Task: estimate the DFT (r2SCAN) result for trigonal BaRhAsO6 (P312).
Answer: electron density of states mass 6.2 m_e, effective density of conduction states at 300 K 3.9e+20 per cm³, distance to the next conduction band of its spin 0.08 eV, hole mass 5.9 m_e, hole density of states mass 5.2 m_e and effective density of valence states at 300 K 2.9e+20 per cm³

Q: What does DFT (r2SCAN) give for tetragonal PbSeO4 (I4_1/a)?
A: The electron density of states mass is 1.5 m_e, the effective density of conduction states at 300 K is 4.4e+19 per cm³, the distance to the next conduction band is 1.14 eV, the hole mass is 1.5 m_e, the hole density of states mass is 3.9 m_e and the effective density of valence states at 300 K is 1.9e+20 per cm³.

Q: What does r2SCAN+rVV10 give for TlZn2NpBr8 (R-3)?
A: The electron density of states mass is 16 m_e, the effective density of conduction states at 300 K is 1.7e+21 per cm³, the distance to the next conduction band of its spin is 0.10 eV, the distance to the conduction bottom of the other spin is 0.79 eV, the hole density of states mass is 14 m_e and the effective density of valence states at 300 K is 1.3e+21 per cm³.

Q: What does DFT (r2SCAN) give for Rb4SrPu3O12 (Im-3m)?
A: The electron density of states mass is 10 m_e, the effective density of conduction states at 300 K is 8.5e+20 per cm³, the distance to the next conduction band of its spin is 0.00 eV, the distance to the conduction bottom of the other spin is 1.11 eV, the hole mass is 1.4 m_e and the hole density of states mass is 1.3 m_e.

Task: estimate the r2SCAN+U result for MgMnTeO6 (P-31c).
Answer: electron density of states mass 4.9 m_e, effective density of conduction states at 300 K 2.7e+20 per cm³, distance to the next conduction band of its spin 0.00 eV, hole mass 3.7 m_e, hole density of states mass 4.6 m_e and effective density of valence states at 300 K 2.5e+20 per cm³

Task: estimate the DFT (r2SCAN) result for tetragonal LiPaN2 (I4_1/amd).
Answer: electron density of states mass 16 m_e, effective density of conduction states at 300 K 1.5e+21 per cm³, distance to the next conduction band 0.05 eV, hole mass 0.77 m_e, hole density of states mass 1.5 m_e and effective density of valence states at 300 K 4.8e+19 per cm³

Task: estimate the r2SCAN+rVV10 result for rhombohedral Rb3CeSm3S8 (R-3m).
Answer: electron density of states mass 30 m_e, effective density of conduction states at 300 K 4.1e+21 per cm³, distance to the next conduction band 0.16 eV, hole mass 1.4 m_e, hole density of states mass 3.1 m_e and effective density of valence states at 300 K 1.4e+20 per cm³

Q: What does r2SCAN+rVV10 give for monoclinic RbK3Au2As2 (Pm)?
A: The electron density of states mass is 0.42 m_e, the effective density of conduction states at 300 K is 6.9e+18 per cm³, the distance to the next conduction band is 0.54 eV, the hole mass is 2.7 m_e, the hole density of states mass is 3.8 m_e and the effective density of valence states at 300 K is 1.9e+20 per cm³.

Q: What does DFT (r2SCAN) give for hexagonal Na6MgS4 (P6_3mc)?
A: The electron density of states mass is 0.31 m_e, the effective density of conduction states at 300 K is 4.4e+18 per cm³, the distance to the next conduction band is 1.27 eV, the hole mass is 1.7 m_e, the hole density of states mass is 2.3 m_e and the effective density of valence states at 300 K is 8.7e+19 per cm³.

Task: estimate the DFT (r2SCAN) result for orthorhombic SrCaB2O5 (Pbca).
Answer: electron density of states mass 0.53 m_e, effective density of conduction states at 300 K 9.8e+18 per cm³, distance to the next conduction band 0.62 eV, hole mass 5.1 m_e, hole density of states mass 5.1 m_e and effective density of valence states at 300 K 2.9e+20 per cm³

Task: estimate the r2SCAN+rVV10 result for monoclinic Rb2CeCl4F2 (C2/m).
Answer: electron density of states mass 45 m_e, effective density of conduction states at 300 K 7.5e+21 per cm³, distance to the next conduction band 0.15 eV, hole mass 3.0 m_e, hole density of states mass 4.4 m_e and effective density of valence states at 300 K 2.3e+20 per cm³

Q: What does DFT (r2SCAN) give for trigonal Ra3P6O6N8 (P-3)?
A: The electron density of states mass is 0.47 m_e, the effective density of conduction states at 300 K is 8.2e+18 per cm³, the distance to the next conduction band is 0.47 eV, the hole mass is 1.4 m_e, the hole density of states mass is 3.2 m_e and the effective density of valence states at 300 K is 1.4e+20 per cm³.

Q: What does r2SCAN+rVV10 give for Tl3PmDy2Se6 (C2/m)?
A: The electron density of states mass is 3.1 m_e, the effective density of conduction states at 300 K is 1.4e+20 per cm³, the distance to the next conduction band is 0.06 eV, the hole mass is 0.28 m_e, the hole density of states mass is 0.30 m_e and the effective density of valence states at 300 K is 4.1e+18 per cm³.

Q: What does r2SCAN+rVV10 give for triclinic C12H16O4 (P-1)?
A: The electron density of states mass is 3.3 m_e, the effective density of conduction states at 300 K is 1.5e+20 per cm³, the distance to the next conduction band is 0.34 eV, the hole mass is 12 m_e, the hole density of states mass is 12 m_e and the effective density of valence states at 300 K is 9.8e+20 per cm³.

Q: What does r2SCAN+rVV10 give for triclinic C8H11ClCuN2O3S (P-1)?
A: The electron density of states mass is 9.9 m_e, the effective density of conduction states at 300 K is 7.8e+20 per cm³, the distance to the next conduction band of its spin is 0.00 eV, the distance to the conduction bottom of the other spin is 1.59 eV, the hole density of states mass is 11 m_e and the effective density of valence states at 300 K is 9.7e+20 per cm³.

Task: estimate the DFT (r2SCAN) result for B8O (Pm).
Answer: electron density of states mass 0.79 m_e, effective density of conduction states at 300 K 1.8e+19 per cm³, distance to the next conduction band 1.40 eV, hole mass 0.54 m_e, hole density of states mass 0.56 m_e and effective density of valence states at 300 K 1e+19 per cm³

Q: What does r2SCAN+rVV10 give for Rb2Zn2SnTe4 (C2/m)?
A: The electron density of states mass is 0.86 m_e, the effective density of conduction states at 300 K is 2e+19 per cm³, the distance to the next conduction band is 0.90 eV, the hole mass is 0.66 m_e, the hole density of states mass is 2.7 m_e and the effective density of valence states at 300 K is 1.1e+20 per cm³.

Task: estimate the r2SCAN+U result for CaMnTeO6 (P-31c).
Answer: electron density of states mass 14 m_e, effective density of conduction states at 300 K 1.3e+21 per cm³, distance to the next conduction band of its spin 0.00 eV, hole mass 7.6 m_e, hole density of states mass 6.9 m_e and effective density of valence states at 300 K 4.6e+20 per cm³

Q: What does DFT (r2SCAN) give for monoclinic CaZnTeO5 (C2/c)?
A: The electron density of states mass is 0.38 m_e, the effective density of conduction states at 300 K is 5.9e+18 per cm³, the distance to the next conduction band is 2.38 eV, the hole mass is 2.6 m_e, the hole density of states mass is 5.2 m_e and the effective density of valence states at 300 K is 3e+20 per cm³.

Q: What does r2SCAN+rVV10 give for Cs4PdP2S8 (P-1)?
A: The electron density of states mass is 8.0 m_e, the effective density of conduction states at 300 K is 5.6e+20 per cm³, the distance to the next conduction band is 0.96 eV, the hole mass is 5.5 m_e, the hole density of states mass is 5.6 m_e and the effective density of valence states at 300 K is 3.3e+20 per cm³.

Q: What does r2SCAN+rVV10 give for monoclinic Rb2DyBiSe4 (P2/m)?
A: The electron density of states mass is 0.48 m_e, the effective density of conduction states at 300 K is 8.4e+18 per cm³, the distance to the next conduction band is 0.62 eV, the hole mass is 0.87 m_e, the hole density of states mass is 1.7 m_e and the effective density of valence states at 300 K is 5.7e+19 per cm³.

Q: What does DFT (r2SCAN) give for orthorhombic CsBrF4 (Immm)?
A: The electron density of states mass is 7.1 m_e, the effective density of conduction states at 300 K is 4.7e+20 per cm³, the distance to the next conduction band is 0.00 eV, the hole mass is 4.3 m_e, the hole density of states mass is 6.7 m_e and the effective density of valence states at 300 K is 4.3e+20 per cm³.

Task: estimate the DFT (r2SCAN) result for monoclinic Na2PbTcF8 (P2/m).
Answer: electron density of states mass 28 m_e, effective density of conduction states at 300 K 3.8e+21 per cm³, distance to the next conduction band of its spin 0.13 eV, hole mass 6.0 m_e, hole density of states mass 8.7 m_e and effective density of valence states at 300 K 6.4e+20 per cm³

Task: estimate the r2SCAN+rVV10 result for C15H14BrN3O4 (P21).
Answer: electron density of states mass 14 m_e, effective density of conduction states at 300 K 1.3e+21 per cm³, distance to the next conduction band 0.00 eV, hole density of states mass 20 m_e, effective density of valence states at 300 K 2.3e+21 per cm³ and distance to the next valence band 0.00 eV

Q: What does r2SCAN+rVV10 give for PuHCl (R-3m)?
A: The electron density of states mass is 27 m_e, the effective density of conduction states at 300 K is 3.4e+21 per cm³, the distance to the next conduction band of its spin is 0.09 eV, the hole mass is 3.2 m_e, the hole density of states mass is 7.1 m_e and the effective density of valence states at 300 K is 4.7e+20 per cm³.

Q: What does DFT (r2SCAN) give for tetragonal Ba4HfTi3O12 (I4mm)?
A: The electron density of states mass is 1.2 m_e, the effective density of conduction states at 300 K is 3.4e+19 per cm³, the distance to the next conduction band is 0.15 eV, the hole mass is 1.7 m_e, the hole density of states mass is 3.1 m_e and the effective density of valence states at 300 K is 1.4e+20 per cm³.

Task: estimate the DFT (r2SCAN) result for triclinic Tl2(IO3)3 (P-1).
Answer: electron density of states mass 2.2 m_e, effective density of conduction states at 300 K 8.2e+19 per cm³, distance to the next conduction band 1.23 eV, hole mass 4.4 m_e, hole density of states mass 5.2 m_e and effective density of valence states at 300 K 3e+20 per cm³

Q: What does r2SCAN+rVV10 give for trigonal BaHgNpBr6 (P312)?
A: The electron density of states mass is 8.4 m_e, the effective density of conduction states at 300 K is 6.1e+20 per cm³, the distance to the next conduction band of its spin is 0.00 eV, the distance to the conduction bottom of the other spin is 0.68 eV, the hole mass is 1.5 m_e and the hole density of states mass is 0.89 m_e.

Task: estimate the r2SCAN+U result for monoclinic Ca2MnAl2Si3O13 (P2_1/m).
Answer: electron density of states mass 11 m_e, effective density of conduction states at 300 K 9.2e+20 per cm³, distance to the next conduction band of its spin 0.02 eV, distance to the conduction bottom of the other spin 0.53 eV, hole mass 19 m_e and hole density of states mass 17 m_e

Task: estimate the r2SCAN+rVV10 result for Sr3Ge2P4 (P21/c).
Answer: electron density of states mass 1.7 m_e, effective density of conduction states at 300 K 5.4e+19 per cm³, distance to the next conduction band 0.00 eV, hole mass 0.82 m_e, hole density of states mass 0.98 m_e and effective density of valence states at 300 K 2.4e+19 per cm³

Q: What does r2SCAN+rVV10 give for orthorhombic Ba2ScInS5 (Cmc2_1)?
A: The electron density of states mass is 0.73 m_e, the effective density of conduction states at 300 K is 1.6e+19 per cm³, the distance to the next conduction band is 0.19 eV, the hole mass is 1.9 m_e, the hole density of states mass is 2.4 m_e and the effective density of valence states at 300 K is 9.1e+19 per cm³.

Task: estimate the r2SCAN+rVV10 result for tetragonal CaPb4Te5 (I4/mmm).
Answer: electron density of states mass 0.86 m_e, effective density of conduction states at 300 K 2e+19 per cm³, distance to the next conduction band 0.03 eV, hole mass 0.22 m_e, hole density of states mass 0.87 m_e and effective density of valence states at 300 K 2e+19 per cm³